Computed values

Calculations on Mg2SnSiN4 [I-42m, #121] (8 GPa) with AM05 yield a theoretical Eg^dir of 2.193 eV.